DFT results

compound, space group, case, functional, remark, ΔE_f [eV]
intermetallic Rh2PdZn3, "P4/mmm, #123", "neutral interstitial hydrogen atom, 24-atom cell, from the pure elements", PET-OMat-S (machine-learned potential), -, 0.2
ordered CdS0.6Se0.4, "Immm, #71", "neutral missing sulfur atom (site 2 of 2), 30-atom cell, from the pure elements", r²SCAN+D4+SOC, doubtful: it includes the strain energy of another functional's geometry, 3.0
LaAgCdP2 (lanthanum silver cadmium phosphide), "P3m1, #156", "neutral cadmium-on-lanthanum antisite defect, 45-atom cell, from the pure elements", r²SCAN+D3(BJ)-ATM, -, 4.9
intermetallic MoNi7, "P-6m2, #187", "neutral molybdenum-on-nickel antisite defect (site 3 of 3), 24-atom cell, Mo-rich", GGA-PBEsol, -, 0.3
Bi2SbSe3, P-3m1, "neutral Bi vacancy (site 1 of 2), 36-atom cell, from the pure elements", HSE06+D3(BJ), doubtful: it includes the strain energy of another functional's geometry, 3.2
Ca4SnP (calcium tin phosphide), "P4/mmm, #123", "neutral missing tin atom, 24-atom cell, from the pure elements", GGA-PBEsol, -, 3.2
GeSiC3, "Cm, #8", "neutral missing carbon atom (site 3 of 6), 30-atom cell, from the pure elements", DFT-LDA, doubtful: it includes the strain energy of another functional's geometry, -1.5
intermetallic Ba2Ag3Al4Sn, "P-4m2, #115", "neutral silver-on-aluminum antisite defect (site 2 of 3), 30-atom cell, from the pure elements", SevenNet-l3i5 (machine-learned potential), -, 0.3
Ca2Al2Se5, P-3m1, "neutral Se interstitial, 36-atom cell, from the pure elements", r²SCAN+D3(BJ), -, 1.4
Rb7Au5O2 (rubidium gold oxide), "Immm, #71", "neutral missing oxygen atom, 28-atom cell, from the pure elements", GGA-PBEsol, doubtful: a label or description may not fit the structure that was computed, 3.3
TaSn2S3Se3, P3m1, "neutral Ta vacancy, 36-atom cell, from the pure elements", r²SCAN+D3(BJ), -, 3.2
PbCdS2, P1, "neutral S vacancy (site 6 of 6), 24-atom cell, from the pure elements", r²SCAN+rVV10, -, 2.8
intermetallic MgHfPtZn, "F-43m, #216", "neutral hafnium-on-platinum antisite defect, 32-atom cell, from the pure elements", GGA-PBEsol, -, 4.3
Ga8P3As4Sb, "Pm, #6", "neutral missing gallium atom (site 3 of 8), 32-atom cell, from the pure elements", r²SCAN, doubtful, 3.1
TaNb2P3 (tantalum niobium phosphide), "Cm, #8", "neutral missing niobium atom (site 4 of 4), 48-atom cell, from the pure elements", GGA-PBEsol, doubtful: it relaxed to a cell whose proportions differ from the given one's by over 8%, 4.8
RuRhTe4 (ruthenium rhodium telluride), "P21/c, #14", "neutral missing tellurium atom (next to 2 Rh, 1 Ru and 1 Te), 24-atom cell, from the pure elements", HSE, doubtful: it includes the strain energy of another functional's geometry, 2.0
Ta2WMoSe8 (tantalum tungsten molybdenum selenide), "P1, #1", "neutral missing tantalum atom (site 1 of 2), 24-atom cell, from the pure elements", DFT-LDA, doubtful: it includes the strain energy of another functional's geometry, 4.8
Pd3Sr2AsP2, "Immm, #71", "neutral missing strontium atom (next to 4 As, 2 P and 8 Pd), 32-atom cell, from the pure elements", GGA-PBEsol, -, 4.0
GaAl3As4, P3m1, "neutral Al vacancy (site 1 of 6), 64-atom cell, from the pure elements", GGA-PBEsol, -, 3.8
Ca2Ag5Zn2, P4/mmm, "neutral Zn-on-Ca antisite (12-fold site), 36-atom cell, from the pure elements", WC, doubtful: it includes the strain energy of another functional's geometry, 0.9
Ag2GeTe3, "Cm, #8", "neutral tellurium-on-germanium antisite defect, 30-atom cell, from the pure elements", GGA-PBEsol, -, 0.9
intermetallic TaW4Mo, "P-3m1, #164", "neutral tantalum-on-tungsten antisite defect (next to 3 Mo and 5 W), 36-atom cell, from the pure elements", GGA-PBEsol, doubtful, -0.4
intermetallic CaV2Ga4, "I4/mmm, #139", "neutral calcium-on-gallium antisite defect, 28-atom cell, from the pure elements", SevenNet-l3i5 (machine-learned potential), -, 2.6
SnGe11 (tin germanide), "R3, #146", "neutral germanium-on-tin antisite defect, 48-atom cell, Sn-rich", r²SCAN+SOC, doubtful: it includes the strain energy of another functional's geometry, -0.2